Simulation summary

Compound & Space group & Case & Method & Remark & Result \\
\hline
HfSnSe2Te2 & - & nanosheet, +4% in-plane uniaxial strain perpendicular to the shortest lattice vector, other dimensions fixed & GGA-PBEsol & - & density of states within about 0.2 eV of the Fermi level 0.206 states/eV per atom; energy relative to the unstrained cell 11.60 meV/atom; uniaxial stress, positive in tension 1.853 N/m \\
Ge & Pm-3m, cubic & at p = 10 GPa & LAK & - & density of states within about 0.2 eV of the Fermi level 0.404 states/eV per atom; mean Fermi velocity 15.06 10⁵ m/s \\
TiRh & P4/mmm & -3% biaxial strain in the (110) plane, other dimensions held & revTPSS & - & density of states within about 0.2 eV of the Fermi level 1.132 states/eV per atom; mean Fermi velocity 3.894 10⁵ m/s; energy relative to the unstrained cell 44.62 meV/atom; mean in-plane stress, positive in tension -16.59 GPa \\
ordered AgSn0.5Si0.5 & Pmn21, orthorhombic & at the lattice parameters of Pt2SnSi & r²SCAN & - & density of states within about 0.2 eV of the Fermi level 0.330 states/eV per atom \\
HfSiCSn & Pmm2 & - & GGA-PBEsol & - & density of states within about 0.2 eV of the Fermi level 0.693 states/eV per atom \\
TaHf2C3 & Immm, orthorhombic & at the lattice parameters of TaTi2C3 & GGA-PBE & - & density of states within about 0.2 eV of the Fermi level 0.217 states/eV per atom \\
AgCuPdSn & F-43m & - & r²SCAN & - & density of states within about 0.2 eV of the Fermi level 0.316 states/eV per atom; mean Fermi velocity 10.68 10⁵ m/s \\
FeBiSbTe4 & - & nanosheet & DFT-LDA & - & density of states within about 0.2 eV of the Fermi level 1.022 states/eV per atom; spin polarisation near the Fermi level -46.61 %; largest spin moment on one atom 2.849 μB \\
Co3NiCu3Hg & P-6m2, hexagonal & - & GGA-PBEsol & - & density of states within about 0.2 eV of the Fermi level 0.868 states/eV per atom; spin polarisation near the Fermi level -56.01 %; largest spin moment on one atom 1.552 μB \\
cubic BaBiO3 & Fm-3m, cubic & - & GGA-PBEsol & - & density of states within about 0.2 eV of the Fermi level 0.102 states/eV per atom \\
TiC & Fm-3m, cubic & at the lattice parameters of VC & r²SCAN & - & density of states within about 0.2 eV of the Fermi level 0.119 states/eV per atom \\
TaNi3Cu3Ga & Pmmm, orthorhombic & at p = 8 GPa & AM05 & - & density of states within about 0.2 eV of the Fermi level 0.910 states/eV per atom \\
bcc Mg & - & - & GGA-PBE & - & density of states within about 0.2 eV of the Fermi level 0.430 states/eV per atom; mean Fermi velocity 11.33 10⁵ m/s; elastic constant C11 33.60 GPa; elastic constant C12 36.60 GPa; elastic constant C44 30.20 GPa \\
ordered Ba0.5Ca0.5NbO3 & P4/mmm, tetragonal & [001], [110] shear strain component = +5.4% & GGA-PBEsol & - & density of states within about 0.2 eV of the Fermi level 0.238 states/eV per atom; energy relative to the unstrained cell 6.769 meV/atom; shear stress 3.091 GPa \\
ordered Sn0.375Si0.125Ge0.5 & R3, rhombohedral & (0001) in-plane biaxial strain of +2%, no out-of-plane cell relaxation & revTPSS & - & density of states within about 0.2 eV of the Fermi level 0.338 states/eV per atom \\
Mn5FeGe2 & Amm2, orthorhombic & - & DFT-LDA & - & density of states within about 0.2 eV of the Fermi level 1.294 states/eV per atom; spin polarisation near the Fermi level 1.46 %; largest spin moment on one atom 2.422 μB \\
CoNi6Al & P4/mmm, tetragonal & - & revTPSS & - & density of states within about 0.2 eV of the Fermi level 0.982 states/eV per atom; spin polarisation near the Fermi level -59.36 %; largest spin moment on one atom 1.831 μB \\
ordered Zr0.5Ti0.5Si2 & Amm2, orthorhombic & - & GGA-PBEsol & - & density of states within about 0.2 eV of the Fermi level 0.231 states/eV per atom \\
ScVSiGe & Pmc21 & - & GGA-PBEsol & - & density of states within about 0.2 eV of the Fermi level 0.403 states/eV per atom \\
ordered SrZrSe1.5Te1.5 & Amm2, orthorhombic & - & vdW-DF-cx & - & density of states within about 0.2 eV of the Fermi level 0.195 states/eV per atom \\
ordered GeS0.25Se0.5Te0.25 & Pmm2, orthorhombic & - & WC & - & density of states within about 0.2 eV of the Fermi level 0.009 states/eV per atom \\
Ge3Si2C & P3m1, trigonal & (0001) in-plane biaxial strain of -1.5%, no out-of-plane cell relaxation & AM05 & - & density of states within about 0.2 eV of the Fermi level 0.112 states/eV per atom; energy relative to the unstrained cell 5.763 meV/atom; mean in-plane stress, positive in tension -3.287 GPa \\
TaVN2 & Pmm2, orthorhombic & - & GGA-PBEsol & doubtful & density of states within about 0.2 eV of the Fermi level 0.098 states/eV per atom \\
PdWS2Se2 & Cm & - & rVV10 & - & density of states within about 0.2 eV of the Fermi level 0.533 states/eV per atom \\
Cu2SnHfO4 & Cm & on the lattice of Cu2SnGeO4 & rev-vdW-DF2 & - & density of states within about 0.2 eV of the Fermi level 0.261 states/eV per atom \\
Ag & R-3m, rhombohedral & at p = 2 GPa & MS2 & - & density of states within about 0.2 eV of the Fermi level 0.278 states/eV per atom; mean Fermi velocity 12.95 10⁵ m/s \\
Cu2CoMnO4 & I-4m2, tetragonal & (001)-plane biaxial strain: -1% & GGA-PBEsol & - & density of states within about 0.2 eV of the Fermi level 0.409 states/eV per atom; spin polarisation near the Fermi level 43.13 %; largest spin moment on one atom 3.567 μB; energy relative to the unstrained cell 1.814 meV/atom; mean in-plane stress, positive in tension -3.019 GPa \\
ordered Ta0.375Nb0.625 & Pmmm, orthorhombic & - & GGA-PBEsol & - & density of states within about 0.2 eV of the Fermi level 1.421 states/eV per atom \\
Ga2Ir & P4/mmm, tetragonal & - & GGA-PBEsol & - & density of states within about 0.2 eV of the Fermi level 0.446 states/eV per atom \\
NbHfCN & R3m, rhombohedral & - & GGA-PBEsol & - & density of states within about 0.2 eV of the Fermi level 0.325 states/eV per atom; mean Fermi velocity 6.804 10⁵ m/s \\
fluorite-type SnO2 & - & - & GGA-PBEsol & - & density of states within about 0.2 eV of the Fermi level 0.009 states/eV per atom \\
PtNiSi2 & Pmn21 & +1.5% uniaxial strain along [010] & GGA-PBE & - & density of states within about 0.2 eV of the Fermi level 0.300 states/eV per atom; energy relative to the unstrained cell 1.459 meV/atom; uniaxial stress, positive in tension 2.260 GPa \\